At the r2SCAN+rVV10 level, the band of the rock of NH2 bonded to Si (4 modes per cell) at the reacting site before the step N-H* + MoO2Cl2 → N-MoO2Cl* + HCl on (NH$_2$ + H)/Si(100)-(2×1) with one pair on every dimer and all pairs oriented alike along the row (1.2 nm² surface cell) shows a harmonic frequency ω of the band's lowest-frequency mode of 851 1/cm and a max. harmonic freq. in the band of 865 1/cm.

According to r2SCAN+rVV10, the band of the O-H stretch of OH bonded to Si (3 modes per cell) at the reacting site after the step Hf-O-H* + ZrCl4 → Hf-O-ZrCl3* + HCl (earlier: HfCl4 binds at O-H and loses Cl as HCl, then H2O replaces the grafted group's Cl with OH, releasing HCl (three times)) on hydroxylated α-cristobalite SiO$_2$(101) (single silanols, 4.9 OH/nm²) (1.6 nm² surface cell) (remark: such values missed their lab check in r2SCAN+rVV10; the product may have lower forms) has a harmonic frequency ω of the band's lowest-frequency mode of 3748 1/cm, a max. harmonic freq. in the band of 3811 1/cm, a harmonic frequency (E ⊥ surface) of 3770 1/cm and a band position (harmonic, electric vector parallel to the surface) of 3779 1/cm.

According to r2SCAN+rVV10, the band of the Ge-Cl stretch of Cl bonded to Ge (mixed with the motion of the slab's own bonds; 9 modes per cell) on Ge(111) with each topmost Ge atom capped by a single Cl (1.2 nm² surface cell) has a harmonic frequency ω of the band's lowest-frequency mode of 401 1/cm and a max. harmonic freq. in the band of 435 1/cm.

At the r2SCAN+rVV10 level, the band of the antisymmetric Si-N stretch of NH bonded to two Si (mixed with the bend of NH bonded to two Si; motion of the slab's own bonds; 9 modes per cell) on β-Si3N4(0001) with 6.0 F and 6.0 NH per nm² (1.5 nm² cell) (remark: such values missed their lab check in r2SCAN+rVV10) shows a harmonic frequency ω of the band's lowest-frequency mode of 956 1/cm, a max. harmonic freq. in the band of 973 1/cm, a harmonic frequency (E ⊥ surface) of 956 1/cm and a band position (harmonic, electric vector parallel to the surface) of 962 1/cm.

At the r2SCAN+rVV10 level, the band of the antisymmetric C-H stretch of CH3 bonded to Si (the lower in wavenumber of 2 such; 2 modes per cell) at the reacting site after the step SiMe3(NMe2) → SiMe3* + NMe2* on clean α-Al$_2$O$_3$(0001) surface (1.4 nm² surface cell) (remark: such values missed their lab check in r2SCAN+rVV10; the product may have lower forms) shows a harmonic frequency ω of the band's lowest-frequency mode of 3086 1/cm and a max. harmonic freq. in the band of 3090 1/cm.

At the r2SCAN+rVV10 level, the band of the rock of NH2 bonded to Al (3 modes per cell) at the reacting site after the step N-H* + MoO2Cl2 → N-MoO2Cl* + HCl on NH$_2$/H-terminated AlN(10$\bar{1}$0) (one NH$_2$ on each surface Al, one H on each surface N) (0.9 nm² surface cell) (remark: the product may have lower forms; less sure, as it couples to atoms that were held) shows a harmonic frequency ω of the band's lowest-frequency mode of 730 1/cm and a max. harmonic freq. in the band of 749 1/cm.